{"formula": "cubic FeTe2", "sg": "Pa-3", "xc": "r²SCAN", "DOS(EF) [per eV per atom]": 0.46}
{"formula": "tetragonal Zr10IrSb5", "sg": "I422", "xc": "r²SCAN", "reflectance (λ = 450 nm) [%]": 40, "reflectance (λ = 550 nm) [%]": 45, "reflectance (λ = 633 nm) [%]": 54, "reflectance (λ = 650 nm) [%]": 55}
{"formula": "RbSn2(PO4)3", "sg": "R-3", "xc": "r2SCAN + SOC", "valence-band spin splitting [meV]": 0.00, "spin-splitting coefficient αVB [eV Å]": 0.00, "spin-splitting energy ΔE (CB) [meV]": 0.00, "conduction-band spin-splitting coefficient α [eV Å]": 0.00}
{"formula": "CuScOSe", "sg": "P2221", "xc": "HSE", "calculated smallest direct gap [eV]": 2.08, "calculated band gap with SOC [eV]": 2.06}
{"formula": "orthorhombic TiPdCu", "sg": "Pnma", "xc": "r²SCAN", "unscreened Drude ħω_p [eV]": 3.39, "unscreened plasma energy (minimum over polarisation directions) [eV]": 3.01, "lowest plasmon excitation energy [eV]": 11.98, "percentage of solar radiation absorbed by an opaque slab [%]": 48, "luminous transmittance T_lum for a 10 nm thin film [%]": 22, "hyperbolic bandwidth [eV]": 0.00}
{"formula": "orthorhombic Ca2In3Bi3", "sg": "Pmmm", "xc": "r2SCAN+rVV10", "ΔEf [eV atom⁻¹]": -0.5}
{"formula": "rhombohedral Y8GeAs3Te3", "sg": "R-3m", "xc": "r2SCAN+rVV10", "(ρλ)_max (worst transport axis) [×10⁻¹⁶ Ω m²]": 42.0}
{"formula": "Ca5Pu3N8", "sg": "R-3m", "xc": "HSE", "calculated smallest direct gap [eV]": 0.65}
{"formula": "orthorhombic La8Au2Al", "sg": "Imm2", "xc": "r²SCAN", "ε″ (interband, 3 eV)": 8.8, "ε″ (interband, 5 eV)": 5.4}
{"formula": "MgZnPbAs2", "sg": "P3m1", "xc": "r²SCAN", "Zn quadrupolar coupling constant CQ (absolute value) [MHz]": 7.47, "highest ν_NQR(Zn) [MHz]": 2.24, "main component Vzz of the EFG tensor at Pb [×10²¹ V/m²]": 1.77, "electric field gradient asymmetry η at the lead nucleus": 0.00}
{"formula": "cubic MgZrFe4", "sg": "F-43m", "xc": "r²SCAN", "ΔEf [eV atom⁻¹]": 0.0}
{"formula": "LaAg10Al2", "sg": "Fmmm", "xc": "r²SCAN", "average atomic basin volume of lanthanum from Bader analysis [Å³]": 22.6, "average atomic basin volume of silver from Bader analysis [Å³]": 19.6, "average atomic basin volume of aluminum from Bader analysis [Å³]": 12.0}
{"formula": "monoclinic Na3Ho2ScSe6", "sg": "C2/m", "xc": "r2SCAN+rVV10 shifted to the HSE06 gap", "refractive index at 589 nm normal to the ab plane": 2.43, "b-axis refractive index at 589 nm": 2.65, "a-axis refractive index at 589 nm": 2.65}
{"formula": "monoclinic CuCo3(PO4)4", "sg": "Pm", "xc": "r2SCAN+U", "elastic stiffness C44 [GPa]": 43.4, "elastic stiffness C55 [GPa]": 43.2, "elastic stiffness C66 [GPa]": 17.3, "elastic stiffness C15 [GPa]": 10.1, "elastic stiffness C25 [GPa]": 3.9, "elastic stiffness C35 [GPa]": 17.4}
{"formula": "tetragonal Ba2Mg3ZnGe4", "sg": "P-4m2", "xc": "r²SCAN", "Drude plasma frequency [eV]": 4.55, "rms electron group velocity at EF [×10⁵ m/s]": 10.0, "ρλ [×10⁻¹⁶ Ω m²]": 26.6, "min. plasma freq. [eV]": 0.61, "plasma frequency along the direction where it is highest [eV]": 5.56, "best-axis ρλ [×10⁻¹⁶ Ω m²]": 17.9}
{"formula": "K2NdHoTe4", "sg": "P2/m", "xc": "r2SCAN+rVV10", "conduction-band effective mass [m_0]": 0.51}
{"formula": "hexagonal BaPt6B2", "sg": "P6/mmm", "xc": "r²SCAN", "average imaginary part of the interband relative permittivity (800–2500 nm)": 29}
{"formula": "hexagonal Mg3PdPt2Ga3", "sg": "P-62m", "xc": "r²SCAN", "Pd quadrupolar coupling constant CQ (absolute value) [MHz]": 111, "highest ν_NQR(Pd) [MHz]": 33.4, "main component Vzz of the EFG tensor at Ga [×10²¹ V/m²]": 5.00, "electric field gradient asymmetry η at the gallium nucleus": 0.34, "Ga quadrupolar coupling constant CQ (absolute value) [MHz]": 20.7, "highest ν_NQR(Ga) [MHz]": 10.5}
{"formula": "triclinic C15H9NO6", "sg": "P-1", "xc": "r2SCAN+rVV10", "average atomic basin volume of carbon from Bader analysis [Å³]": 9.5, "average atomic basin volume of hydrogen from Bader analysis [Å³]": 5.0, "average atomic basin volume of oxygen from Bader analysis [Å³]": 15.7, "average atomic basin volume of nitrogen from Bader analysis [Å³]": 6.8}
{"formula": "monoclinic Li2AgBiBr6", "sg": "C2", "xc": "r2SCAN + SOC", "valence-band spin splitting [meV]": 35, "spin-splitting energy ΔE (CB) [meV]": 110}
{"formula": "Ca3Cu2Zn4", "sg": "C2/m", "xc": "r²SCAN", "ε″ (interband, 3 eV)": 4.5, "ε″ (interband, 5 eV)": 3.6}
{"formula": "rhombohedral YScSe3", "sg": "R3c", "xc": "r2SCAN+rVV10", "calculated smallest direct gap [eV]": 1.91}
{"formula": "Fe2Ni3Ir5", "sg": "C2/m", "xc": "r²SCAN", "closest Fe–Ir contact distance [Å]": 2.58, "nearest-neighbour Ir–Ir distance [Å]": 2.58, "closest Fe–Ni contact distance [Å]": 2.59, "closest Ni–Ir contact distance [Å]": 2.60}
{"formula": "orthorhombic Hg2Zn2O2(SO4)2·H2O", "sg": "Pbcm", "xc": "r²SCAN", "ΔEf [eV atom⁻¹]": -1.3}